Calculated properties

crystal, case, method, remark, shortest adsorbate-surface Mo-Mo bond length [angstrom], minimum adsorbate–surface Br–Mo distance [angstrom], minimum adsorbate–surface O–Mo distance [angstrom], maximum Mo-Br bond length within the adsorbate [angstrom], maximum Mo-O bond length within the adsorbate [angstrom]
MoO2Br2 adsorbed on Mo(110) precovered with 10.7 O per nm², 1.12 nm² cell, rev-vdW-DF2, "the layer rearranges into a higher form than its reference, and a lower one may exist; it may split as it lands; the layer has a lower arrangement that the search missed", 2.59, 2.70, 2.05, 2.52, 2.01